Computed values

PET-OMat-S (machine-learned potential) gives B<sub>3</sub>P<sub>2</sub>Sb [Imm2] a Tr(κ<sub>L</sub>)/3 at room temperature of 130.2 W/m·K and a direction-averaged lattice contribution to the thermal conductivity at room temperature with every element isotopically pure of 143.4 W/m·K.